tetragonal LaOCl (P4/nmm, No. 129) | r²SCAN | avg. Bader charge (La): 2.13 e | avg. Bader charge (O): -1.34 e | avg. Bader charge (Cl): -0.79 e
double perovskite Cs2NaScCl6 (Fm-3m, No. 225) | r²SCAN+rVV10 | avg. Bader charge (Cs): 0.88 e | avg. Bader charge (Na): 0.88 e | avg. Bader charge (Sc): 2.02 e | avg. Bader charge (Cl): -0.78 e
C4H14I6N2Pb (P21/c) | r²SCAN+rVV10 | avg. Bader charge (N): -1.12 e | avg. Bader charge (H): 0.24 e | avg. Bader charge (Pb): 1.01 e | avg. Bader charge (C): 0.04 e | avg. Bader charge (I): -0.39 e
SrThI6 (C2/c, No. 15) | r²SCAN+rVV10 | avg. Bader charge (Sr): 1.54 e | avg. Bader charge (Th): 2.25 e | avg. Bader charge (I): -0.63 e
LaZr2Pt2 (I4/mmm, No. 139) | r²SCAN | avg. Bader charge (La): 1.39 e | avg. Bader charge (Zr): 1.47 e | avg. Bader charge (Pt): -2.17 e
NaHoP4O12 (P2_1/c, No. 14) | r²SCAN | avg. Bader charge (Na): 0.91 e | avg. Bader charge (Ho): 2.38 e | avg. Bader charge (P): 3.88 e | avg. Bader charge (O): -1.57 e
CuPt4S8 (R-3m) | r²SCAN | avg. Bader charge (Cu): 0.62 e | avg. Bader charge (Pt): 0.52 e | avg. Bader charge (S): -0.33 e
Y2NiTe (Cmcm, No. 63) | r²SCAN | avg. Bader charge (Y): 1.56 e | avg. Bader charge (Ni): -1.70 e | avg. Bader charge (Te): -1.43 e
Ac2SeS2 (P-3m1) | r²SCAN+rVV10 | avg. Bader charge (Ac): 2.06 e | avg. Bader charge (Se): -1.40 e | avg. Bader charge (S): -1.36 e
LaGaSn2 (P4/mmm) | r²SCAN | avg. Bader charge (La): 1.32 e | avg. Bader charge (Ga): -0.35 e | avg. Bader charge (Sn): -0.48 e
YbAl3 (Pm-3m) | r²SCAN | avg. Bader charge (Yb): 1.06 e | avg. Bader charge (Al): -0.35 e
La6Pd13Zn4 (Im-3m, No. 229) | r²SCAN | avg. Bader charge (La): 1.50 e | avg. Bader charge (Pd): -0.73 e | avg. Bader charge (Zn): 0.13 e